Calculated properties

We ran HSE on N on C's site next to N on C's site in C in Fd-3m (charge +1, spin 1/2, about D3d symmetry, nucleus: C with 4 C at 1.54 Å, 4.36 Å from the atom with the most spin, mean of 6 alike) and found that its ¹³C Fermi contact term a is 0.46 MHz, its axial component b of the carbon-13 hyperfine tensor (A∥ = a + 2b) is 0.20 MHz and its net spin within the atom's Voronoi cell is 0.000 electrons.
When Sc on Si's site next to a vacancy of C in 4H-SiC in P63mc (4H polytype, charge 0, spin 1/2, on the hexagonal site of C and the quasi-cubic site of Si, about Cs symmetry, nucleus: C with 4 Si at 1.88 to 1.92 Å and 1 Sc at 2.91 Å, 1.88 Å from the atom with the most spin) is calculated with PBEsol on HSE06 geometries, the ¹³C Fermi contact term a is 28.4 MHz, the axial component b of the carbon-13 hyperfine tensor (A∥ = a + 2b) is 5.92 MHz and the net spin within the atom's Voronoi cell is 0.064 electrons.